r2SCAN gives InGaAl2N4 (R-3m) (-3% uniaxial strain along [0001]) an energy relative to the unstrained structure of 15.27 meV atom⁻¹ and a σ_uniaxial (tensile > 0) of -16.55 GPa.
PET-OMat-S+D3(BJ) (machine-learned potential) predicts that Cd2ZnSeTe2 (I-4m2, #119) (+3.6% [001]/[100] shear strain) has an energy relative to the unstrained structure of 2.618 meV atom⁻¹ and a τ of 0.792 GPa.
AM05 predicts that ZnAl4As4S (R3m, #160) ((0001)-plane biaxial strain: +0.8%) has an energy relative to the unstrained structure of 1.288 meV atom⁻¹ and a mean in-plane normal stress in the tension-positive convention of 1.192 GPa.
rVV10 predicts that Cu2Bi2O2SSe (P4mm, #99) (uniaxial strain ∥ [001]: +1.2%) has an energy relative to the unstrained structure of 0.480 meV atom⁻¹ and a σ_uniaxial (tensile > 0) of 0.727 GPa.
LDA predicts that CsCuSe (Cmcm) (+2.4% uniaxial strain along [100]) has an energy relative to the unstrained structure of 1.325 meV atom⁻¹ and a σ_uniaxial (tensile > 0) of 0.532 GPa.
optPBE-vdW predicts that β-lithium antimonide (+3.6% [110]/[001] shear strain) has an energy relative to the unstrained structure of 3.387 meV atom⁻¹ and a τ of 1.705 GPa.
GFN1-xTB (tight binding) predicts that B3NP2 (Imm2) (+3.6% uniaxial strain along [001], other dimensions held) has an energy relative to the unstrained structure of 14.95 meV atom⁻¹ and a σ_uniaxial (tensile > 0) of 13.39 GPa.
PBEsol predicts that 3C-SiC (F-43m) (+1% biaxial strain in the (110) plane) has an energy relative to the unstrained structure of 3.562 meV atom⁻¹ and a mean in-plane normal stress in the tension-positive convention of 5.438 GPa.
SevenNet-l3i5 (machine-learned potential) gives AgSnGaF6 (P3, #143) ((0001)-plane biaxial strain: +1.5%) an energy relative to the unstrained structure of 1.547 meV atom⁻¹ and a mean in-plane normal stress in the tension-positive convention of 1.057 GPa.
MACE-MPA-0 (machine-learned potential) gives ordered CsYS1.5Te0.5 (P3m1, #156) ((0001)-plane biaxial strain: -1.5%) an energy relative to the unstrained structure of 3.403 meV atom⁻¹ and a mean in-plane normal stress in the tension-positive convention of -1.165 GPa.
PBEsol gives Sn2CN4 (Aea2) (+2.4% uniaxial strain along [001]) an energy relative to the unstrained structure of 2.677 meV atom⁻¹ and a σ_uniaxial (tensile > 0) of 1.896 GPa.
MS-PBEl gives Ga2BAs3 (I-4m2, #119) ((001)-plane biaxial strain: +3%) an energy relative to the unstrained structure of 16.44 meV atom⁻¹ and a mean in-plane normal stress in the tension-positive convention of 4.157 GPa.
r2SCAN+D4 gives BaCdOSe (P63mc, #186) ((0001)-plane biaxial strain: +1.5%) an energy relative to the unstrained structure of 3.354 meV atom⁻¹ and a mean in-plane normal stress in the tension-positive convention of 1.415 GPa.
PET-OMAD-S (machine-learned potential) gives Zr6Al2GaC3 (C2/m, #12) ((001)-plane biaxial strain: -1%) an energy relative to the unstrained structure of 2.746 meV atom⁻¹ and a mean in-plane normal stress in the tension-positive convention of -2.677 GPa.
PBEsol+D3(BJ) gives BeZnTe2 (R3m, #160) ((0001)-plane biaxial strain: +2.4%) an energy relative to the unstrained structure of 9.786 meV atom⁻¹ and a mean in-plane normal stress in the tension-positive convention of 2.775 GPa.
PET-OMAD-S (machine-learned potential) predicts that Hf6CNO (P312, #149) ([1-100] axis strained by -4.5%, remaining dimensions unchanged) has an energy relative to the unstrained structure of 31.35 meV atom⁻¹ and a σ_uniaxial (tensile > 0) of -15.46 GPa.